Relaxed structures from a DFT study of C on As's site at the Ga core of the Frank partial of vacancy type in GaAs (F-43m)

They can include metastable forms and reference structures, such as a clean host or a free molecule. Learned potentials proposed many of the starting structures, and made any amorphous part.

The defect in the dipole's cell (As307CGa308, charge -1), relaxed in r2SCAN:
616
Lattice="21.3215 -21.2769 -1.8854 20.0624 21.2769 1.9412 0 0 16.0337" pbc="T T T"
Ga 26.291 -11.012 0.044
As 33.068 -7.451 0.033
Ga 7.865 -6.642 0.038
Ga 35.272 -6.262 0.048
As 7.914 -4.171 0.03
As 35.284 -3.736 0.04
Ga 10.278 -3.616 -0.03
Ga 3.353 -2.956 0.026
Ga 37.639 -2.853 0.046
As 3.498 -0.47 0.039
As 37.709 -0.356 0.035
As 19.106 -18.343 0.077
Ga 21.491 -17.576 0.087
As 21.584 -15.112 0.071
Ga 23.941 -14.325 0.064
Ga 16.943 -14.101 0.069
As 23.973 -11.861 0.06
As 17.001 -11.635 0.068
Ga 19.347 -10.943 0.069
Ga 12.428 -10.405 0.071
As 26.294 -8.552 0.059
As 19.384 -8.493 0.072
As 12.445 -7.949 0.088
Ga 21.708 -7.741 0.07
Ga 28.517 -7.516 0.06
Ga 14.814 -7.389 0.063
As 21.722 -5.298 0.077
As 28.46 -5.095 0.145
As 14.847 -4.957 0.069
Ga 24.021 -4.509 0.094
Ga 17.194 -4.327 0.081
Ga 30.565 -3.884 0.084
As 24.252 -2.088 0.128
As 17.254 -1.909 0.105
Ga 19.574 -1.179 0.091
Ga 12.706 -0.593 0.106
Ga 14.958 2.119 0.228
Ga 26.62 -1.338 0.538
As 12.602 1.739 0.881
Ga 9.471 7.585 1.793
As 7.359 6.194 1.945
As 14.093 7.659 1.93
As 9.53 10.044 1.888
Ga 11.687 11.342 1.915
Ga 27.459 -14.276 2.041
Ga 29.681 -10.593 2.024
As 8.958 -7.57 2.05
Ga 31.896 -6.774 2.045
As 4.506 -3.836 2.028
Ga 6.894 -3.165 2.032
Ga 34.057 -2.941 2.038
As 7.174 -0.65 2.025
As 34.061 -0.31 2.015
Ga 4.813 0.321 2.019
Ga 38.95 0.452 2.038
Ga 31.858 0.988 2.006
Ga 25.329 1.948 2.045
As 4.968 2.823 2.01
As 32.156 3.47 1.981
Ga 7.376 3.616 2.021
Ga 34.538 4.026 1.999
As 25.305 4.354 2.024
Ga 27.649 4.919 2.004
Ga 20.831 5.296 2.033
As 34.65 6.515 1.999
As 27.725 7.354 1.991
As 20.847 7.737 1.994
Ga 30.102 7.859 1.989
Ga 23.164 8.469 1.994
Ga 16.341 8.583 1.966
As 30.123 10.318 1.987
As 23.189 10.915 1.977
As 16.309 11.024 1.951
Ga 25.528 11.599 1.981
Ga 18.615 11.863 1.963
As 25.562 14.049 1.972
As 18.638 14.319 1.951
Ga 20.978 15.101 1.961
As 21.046 17.562 1.952
As 22.679 -18.405 2.096
Ga 17.933 -17.493 2.079
As 25.118 -15.141 2.07
As 18.061 -15.013 2.072
Ga 20.422 -14.272 2.075
As 20.481 -11.808 2.071
As 27.473 -11.774 2.051
As 13.542 -11.343 2.064
Ga 22.818 -11.027 2.065
Ga 15.894 -10.72 2.072
As 22.85 -8.568 2.07
As 15.92 -8.269 2.078
As 29.753 -8.132 2.051
Ga 25.16 -7.723 2.065
Ga 18.268 -7.622 2.076
Ga 11.307 -6.965 2.062
As 25.177 -5.273 2.082
As 18.294 -5.186 2.085
As 11.324 -4.479 2.072
Ga 20.61 -4.454 2.08
As 31.902 -4.278 2.066
Ga 13.733 -4.114 2.075
Ga 27.359 -4.089 2.138
As 20.7 -2.018 2.084
As 13.711 -1.718 2.086
Ga 23.019 -1.275 2.078
Ga 16.091 -1.076 2.095
As 23.011 1.164 2.062
As 16.259 1.317 2.104
Ga 18.529 2.089 2.077
As 18.541 4.52 2.052
Ga 13.995 5.265 2.135
C 27.483 -2.058 2.236
As 11.569 4.754 2.543
Ga 29.244 -1.781 3.243
As 12.747 1.502 3.397
As 10.848 6.894 3.668
Ga 26.422 -1.353 3.83
As 30.433 0.36 3.893
Ga 12.898 8.287 3.912
As 12.89 10.719 3.93
As 15.149 14.249 3.941
As 17.504 17.596 3.941
As 19.97 20.875 3.941
As 12.445 -7.941 4.043
Ga 28.487 -7.524 4.03
As 33.071 -7.456 4.049
Ga 30.476 -3.731 3.999
As 35.281 -3.738 4.043
Ga 3.354 -2.96 4.025
As 3.502 -0.475 3.998
As 37.71 -0.358 4.038
Ga 1.161 0.397 3.99
Ga 35.356 0.503 4.008
As 26.383 1.055 4.033
Ga 15.046 2.112 4.04
As 8.555 2.619 4.049
As 35.616 3.038 4.005
Ga 3.748 3.658 3.995
As 28.726 4.083 4.016
As 21.918 4.442 4.043
Ga 31.11 4.461 3.997
Ga 24.227 5.177 4.045
As 31.203 6.923 3.994
Ga 33.566 7.471 4.006
As 24.274 7.611 3.999
As 17.441 7.777 3.991
Ga 26.613 8.266 3.976
Ga 19.739 8.581 4
As 26.642 10.702 3.978
As 19.751 11.03 3.974
Ga 29.015 11.245 3.99
Ga 15.132 11.772 3.953
Ga 22.077 11.79 3.979
As 22.121 14.249 3.968
Ga 24.474 14.966 3.978
Ga 17.466 15.127 3.952
Ga 19.871 18.397 3.952
As 19.104 -18.346 4.088
Ga 21.49 -17.582 4.1
As 21.578 -15.118 4.082
Ga 23.934 -14.335 4.077
Ga 16.931 -14.118 4.073
As 23.959 -11.871 4.07
As 16.993 -11.651 4.072
Ga 19.34 -10.954 4.075
Ga 26.272 -11.025 4.056
Ga 12.432 -10.398 4.053
As 26.276 -8.569 4.065
As 19.374 -8.505 4.079
Ga 21.697 -7.756 4.075
Ga 14.81 -7.373 4.088
Ga 7.858 -6.638 4.054
Ga 35.274 -6.262 4.054
As 21.7 -5.316 4.086
As 28.468 -5.13 4.054
As 14.837 -4.935 4.102
Ga 23.997 -4.542 4.073
Ga 17.189 -4.326 4.09
As 7.9 -4.163 4.061
Ga 37.635 -2.855 4.055
As 24.115 -2.117 4.098
As 17.251 -1.906 4.083
Ga 19.569 -1.172 4.077
Ga 12.712 -0.785 4.144
As 19.569 1.26 4.105
Ga 21.875 2.005 4.056
As 15.172 4.506 4.096
Ga 17.436 5.343 4.054
Ga 10.269 -3.641 4.179
Ga 8.249 0.116 4.15
Ga 11.03 3.099 4.259
Ga 28.602 1.769 4.725
As 10.354 -1.221 4.822
Ga 9.555 7.347 5.792
As 9.592 9.897 5.839
Ga 31.864 0.783 5.91
As 7.347 6.157 5.906
As 13.995 7.528 5.945
Ga 11.683 11.326 5.932
As 27.487 -11.79 6.045
Ga 29.708 -10.63 5.96
As 29.755 -8.149 6.003
Ga 31.858 -6.714 6.012
As 31.828 -4.191 6.002
As 4.469 -3.851 6.038
Ga 34.044 -2.949 6.034
As 34.109 -0.347 6.007
Ga 4.666 0.342 6.028
Ga 38.955 0.449 6.046
Ga 25.236 1.855 6.031
As 4.952 2.825 5.998
As 32.129 3.354 5.963
Ga 7.376 3.608 6.021
Ga 34.499 3.993 6
As 25.346 4.298 6.017
Ga 27.67 5.033 6
Ga 20.815 5.283 6.048
As 34.636 6.489 6.009
As 27.709 7.436 5.996
As 20.861 7.727 6.001
Ga 30.102 7.869 5.995
Ga 16.253 8.514 5.986
Ga 23.173 8.472 6.001
As 30.128 10.326 5.996
As 23.19 10.915 5.986
As 16.284 10.978 5.964
Ga 25.534 11.579 5.989
Ga 18.594 11.839 5.975
As 25.562 14.035 5.985
As 18.628 14.303 5.96
Ga 20.97 15.091 5.969
As 21.044 17.555 5.957
As 22.69 -18.405 6.108
Ga 17.924 -17.495 6.085
As 25.136 -15.142 6.077
As 18.053 -15.015 6.08
Ga 20.413 -14.278 6.083
Ga 27.493 -14.297 6.053
As 20.472 -11.815 6.08
As 13.531 -11.326 6.069
Ga 22.807 -11.04 6.075
Ga 15.891 -10.736 6.076
As 22.834 -8.585 6.079
As 15.919 -8.29 6.08
Ga 25.141 -7.752 6.072
As 8.971 -7.578 6.055
Ga 18.264 -7.63 6.084
Ga 11.356 -7.094 6.075
As 25.142 -5.31 6.08
As 18.285 -5.196 6.093
As 11.41 -4.665 6.087
Ga 20.599 -4.463 6.089
Ga 27.403 -4.367 6.091
Ga 13.746 -4.012 6.109
Ga 6.836 -3.167 6.063
As 20.664 -2.03 6.091
As 27.671 -1.947 6.06
Ga 22.981 -1.269 6.089
Ga 16.211 -1.035 6.104
As 6.925 -0.635 6.085
As 22.942 1.157 6.068
As 16.062 1.369 6.147
Ga 18.398 2.103 6.093
As 18.512 4.531 6.08
Ga 13.902 5.079 6.083
As 13.859 -1.567 6.153
As 12.108 3.439 6.395
Ga 28.606 1.797 7.21
As 10.386 -1.184 7.349
Ga 29.512 -1.712 7.82
As 10.701 6.876 7.848
Ga 12.831 8.209 7.942
As 12.873 10.67 7.939
As 15.141 14.243 7.95
As 17.505 17.596 7.948
As 19.993 20.879 7.949
Ga 28.534 -7.598 8.04
As 33.045 -7.42 8.024
As 7.915 -4.172 8.047
As 35.269 -3.734 8.047
Ga 10.279 -3.616 7.988
Ga 3.353 -2.956 8.043
Ga 26.34 -1.257 8.009
As 37.698 -0.358 8.047
Ga 8.335 0.211 7.965
Ga 1.159 0.398 8.028
As 30.531 0.468 7.959
Ga 35.337 0.505 8.029
As 26.405 1.128 8.04
As 8.585 2.829 8.049
As 35.605 3.036 8.009
Ga 3.768 3.658 8.004
As 28.73 4.09 7.984
As 21.928 4.44 8.048
Ga 31.116 4.443 7.962
Ga 24.237 5.165 8.006
As 31.206 6.912 7.99
Ga 33.562 7.482 8.006
As 24.274 7.601 8.006
As 17.451 7.775 7.987
Ga 26.612 8.258 8.017
Ga 19.747 8.576 7.995
As 26.639 10.695 8.002
As 19.751 11.025 7.981
Ga 29.009 11.241 7.998
Ga 15.112 11.759 7.958
Ga 22.077 11.782 7.989
As 22.112 14.239 7.977
Ga 24.46 14.954 7.983
Ga 17.462 15.124 7.96
Ga 19.877 18.4 7.959
As 19.101 -18.345 8.091
Ga 21.488 -17.579 8.102
As 21.58 -15.117 8.086
Ga 23.937 -14.333 8.079
Ga 16.939 -14.107 8.085
As 23.967 -11.871 8.074
As 16.996 -11.641 8.085
Ga 19.342 -10.95 8.085
Ga 26.286 -11.03 8.056
Ga 12.427 -10.408 8.086
As 26.289 -8.576 8.067
As 19.374 -8.501 8.089
As 12.444 -7.952 8.104
Ga 21.697 -7.755 8.084
Ga 14.812 -7.392 8.08
Ga 7.865 -6.643 8.055
Ga 35.262 -6.257 8.06
As 21.704 -5.312 8.094
As 28.512 -5.198 8.078
As 14.846 -4.959 8.087
Ga 24.006 -4.545 8.085
Ga 17.193 -4.33 8.1
Ga 30.549 -3.852 8.072
Ga 37.628 -2.855 8.059
As 24.077 -2.114 8.11
As 17.252 -1.911 8.124
Ga 19.569 -1.178 8.11
Ga 12.711 -0.594 8.124
As 3.497 -0.47 8.056
As 19.572 1.253 8.071
Ga 21.871 2.005 8.073
As 15.115 4.521 8.129
Ga 17.394 5.344 8.091
Ga 14.964 2.116 8.248
Ga 10.729 4.371 8.166
As 12.606 1.738 8.898
Ga 9.469 7.591 9.805
As 14.093 7.66 9.946
As 9.525 10.053 9.895
Ga 11.675 11.365 9.92
Ga 29.684 -10.605 10.042
As 4.506 -3.836 10.045
Ga 6.895 -3.165 10.049
As 7.173 -0.65 10.041
As 34.061 -0.314 10.033
Ga 4.813 0.321 10.036
Ga 31.858 0.97 9.981
Ga 25.306 1.941 10.048
As 4.968 2.824 10.026
As 32.148 3.458 9.991
Ga 7.375 3.617 10.037
Ga 34.531 4.02 10.012
As 25.305 4.348 10.04
Ga 27.651 4.907 10.012
As 7.359 6.196 9.96
As 34.645 6.509 10.013
As 27.726 7.345 10.005
As 20.851 7.733 10.014
Ga 30.102 7.852 9.997
Ga 23.17 8.455 10.014
Ga 16.341 8.583 9.984
As 30.123 10.312 10.001
As 23.192 10.905 9.996
As 16.307 11.025 9.968
Ga 25.529 11.595 9.996
Ga 18.614 11.862 9.98
As 25.563 14.046 9.988
As 18.637 14.319 9.968
Ga 20.977 15.1 9.978
As 21.045 17.562 9.97
As 22.677 -18.406 10.112
Ga 17.934 -17.492 10.094
As 25.117 -15.142 10.086
As 18.061 -15.013 10.088
Ga 20.421 -14.276 10.092
Ga 27.458 -14.278 10.058
As 20.478 -11.813 10.088
As 27.472 -11.777 10.068
As 13.545 -11.338 10.08
Ga 22.814 -11.04 10.081
Ga 15.897 -10.717 10.089
As 22.841 -8.584 10.085
As 15.921 -8.266 10.095
As 29.756 -8.146 10.066
Ga 25.151 -7.758 10.076
As 8.959 -7.571 10.066
Ga 18.269 -7.621 10.095
Ga 11.308 -6.965 10.079
Ga 31.891 -6.773 10.055
As 25.151 -5.312 10.087
As 18.296 -5.185 10.105
As 11.325 -4.479 10.089
Ga 20.613 -4.455 10.103
Ga 27.41 -4.374 10.082
As 31.889 -4.268 10.06
Ga 13.734 -4.113 10.093
Ga 34.053 -2.94 10.052
As 20.689 -2.019 10.114
As 27.719 -1.95 10.065
As 13.718 -1.717 10.107
Ga 22.996 -1.256 10.119
Ga 16.101 -1.077 10.121
Ga 38.944 0.451 10.05
As 22.995 1.172 10.081
As 16.264 1.315 10.126
Ga 18.535 2.086 10.1
As 18.546 4.517 10.072
Ga 20.838 5.292 10.054
Ga 13.995 5.266 10.153
As 11.567 4.759 10.562
As 12.748 1.504 11.414
As 10.843 6.902 11.684
Ga 12.893 8.296 11.922
As 12.88 10.73 11.935
Ga 3.353 -2.96 12.04
Ga 29.526 -1.706 11.953
As 3.501 -0.474 12.014
Ga 1.159 0.397 12.005
As 30.526 0.496 12.001
Ga 35.36 0.51 12.027
As 35.616 3.044 12.022
Ga 3.747 3.657 12.011
As 28.736 4.11 12.041
Ga 31.121 4.477 12.007
As 31.209 6.935 12.009
Ga 33.573 7.478 12.02
As 24.28 7.593 12.023
As 17.442 7.777 12.008
Ga 26.615 8.262 11.991
Ga 19.74 8.58 12.017
As 26.642 10.699 11.994
As 19.751 11.029 11.991
Ga 29.016 11.243 12.004
Ga 15.126 11.775 11.968
Ga 22.079 11.788 11.995
As 22.121 14.247 11.984
As 15.141 14.252 11.954
Ga 24.474 14.965 11.994
Ga 17.461 15.127 11.967
As 17.498 17.597 11.954
Ga 19.867 18.397 11.966
As 19.966 20.875 11.956
As 19.106 -18.344 12.104
Ga 21.492 -17.581 12.117
As 21.58 -15.117 12.1
Ga 23.936 -14.334 12.095
Ga 16.946 -14.103 12.091
As 23.962 -11.87 12.089
As 17.003 -11.638 12.09
Ga 26.275 -11.025 12.075
Ga 19.349 -10.945 12.093
Ga 12.435 -10.394 12.07
As 26.281 -8.567 12.086
As 19.383 -8.496 12.096
As 12.448 -7.937 12.06
Ga 21.707 -7.749 12.093
Ga 28.51 -7.561 12.064
As 33.068 -7.46 12.061
Ga 14.813 -7.369 12.106
Ga 7.858 -6.639 12.07
Ga 35.272 -6.264 12.073
As 21.72 -5.306 12.104
As 28.498 -5.168 12.096
As 14.841 -4.932 12.12
Ga 24.027 -4.543 12.104
Ga 17.193 -4.323 12.111
As 7.9 -4.164 12.078
Ga 30.558 -3.869 12.07
As 35.279 -3.737 12.058
Ga 37.636 -2.854 12.071
As 24.119 -2.111 12.126
As 17.265 -1.905 12.112
Ga 19.589 -1.173 12.121
Ga 26.384 -1.232 12.062
As 37.711 -0.357 12.055
As 26.391 1.145 12.075
As 19.577 1.259 12.132
Ga 21.883 2.005 12.094
Ga 15.046 2.113 12.058
As 8.554 2.62 12.066
As 21.925 4.44 12.068
As 15.173 4.506 12.112
Ga 24.241 5.153 12.081
Ga 17.437 5.344 12.071
Ga 10.269 -3.64 12.195
Ga 12.712 -0.783 12.162
Ga 8.249 0.116 12.167
Ga 11.029 3.101 12.274
As 10.354 -1.221 12.836
Ga 28.61 1.819 12.8
Ga 9.553 7.352 13.814
As 7.347 6.159 13.925
As 9.586 9.904 13.87
Ga 11.682 11.322 13.946
Ga 29.705 -10.624 14
As 34.13 -0.334 14.037
Ga 4.665 0.342 14.045
Ga 31.955 0.908 13.973
As 4.951 2.826 14.016
As 32.164 3.435 13.999
Ga 7.375 3.61 14.038
Ga 34.535 4.028 14.025
Ga 27.674 5.048 14.03
As 34.653 6.515 14.028
As 27.71 7.447 14.016
As 13.991 7.532 13.956
As 20.861 7.728 14.018
Ga 30.105 7.876 14.012
Ga 16.251 8.516 14
Ga 23.175 8.471 14.017
As 30.131 10.332 14.012
As 23.191 10.914 14.001
As 16.282 10.979 13.977
Ga 25.534 11.579 14.004
Ga 18.592 11.84 13.989
As 25.562 14.034 14
As 18.626 14.304 13.974
Ga 20.969 15.092 13.983
As 21.042 17.556 13.971
As 22.691 -18.403 14.125
Ga 17.934 -17.49 14.105
As 25.137 -15.14 14.096
As 18.06 -15.009 14.099
Ga 20.419 -14.271 14.101
Ga 27.493 -14.295 14.073
As 20.479 -11.808 14.098
As 27.487 -11.786 14.068
As 13.537 -11.315 14.088
Ga 22.814 -11.03 14.094
Ga 15.898 -10.727 14.094
As 22.845 -8.574 14.098
As 15.926 -8.282 14.098
As 29.745 -8.139 14.064
Ga 25.153 -7.735 14.094
As 8.972 -7.575 14.072
Ga 18.272 -7.623 14.102
Ga 11.357 -7.092 14.092
Ga 31.882 -6.777 14.06
As 25.164 -5.289 14.115
As 18.298 -5.188 14.11
As 11.41 -4.663 14.103
Ga 20.615 -4.455 14.11
Ga 27.432 -4.347 14.119
As 31.883 -4.268 14.077
Ga 13.746 -4.01 14.126
As 4.469 -3.851 14.054
Ga 6.835 -3.167 14.079
Ga 34.065 -2.956 14.064
As 20.717 -2.025 14.132
As 27.721 -1.915 14.148
Ga 16.209 -1.033 14.123
As 6.924 -0.634 14.101
Ga 38.958 0.451 14.064
As 22.96 1.153 14.103
Ga 25.26 1.828 14.123
Ga 18.399 2.105 14.115
As 25.36 4.281 14.071
As 18.512 4.532 14.097
Ga 13.899 5.083 14.096
Ga 20.816 5.283 14.07
As 13.858 -1.565 14.17
Ga 23.056 -1.272 14.168
As 16.062 1.37 14.165
As 12.108 3.44 14.409
Ga 28.604 1.818 15.277
As 10.383 -1.184 15.364
Ga 29.713 -1.684 15.661
As 10.703 6.874 15.867
Ga 8.334 0.212 15.982
Ga 1.161 0.399 16.046
As 30.576 0.529 15.973
As 35.617 3.044 16.032
Ga 3.768 3.659 16.021
As 28.741 4.115 16.012
Ga 31.127 4.477 16.001
Ga 24.235 5.175 16.033
As 31.211 6.937 16.014
Ga 33.57 7.494 16.027
As 24.273 7.609 16.025
As 17.448 7.778 16.001
Ga 12.833 8.207 15.957
Ga 26.611 8.266 16.038
Ga 19.744 8.578 16.01
As 12.874 10.667 15.954
As 26.639 10.701 16.02
As 19.75 11.027 15.995
Ga 29.01 11.244 16.016
Ga 15.112 11.757 15.974
Ga 22.075 11.786 16.002
As 15.142 14.242 15.966
As 22.111 14.242 15.991
Ga 24.46 14.955 15.998
Ga 17.463 15.125 15.976
As 17.506 17.597 15.964
Ga 19.878 18.4 15.975
As 19.994 20.879 15.966
Ga 35.354 0.511 16.057
As 26.454 1.045 16.124
As 19.576 1.254 16.088
Ga 21.878 2.004 16.103
As 8.585 2.828 16.065
As 21.928 4.441 16.067
As 15.111 4.524 16.142
Ga 17.391 5.347 16.105
Ga 10.729 4.368 16.183
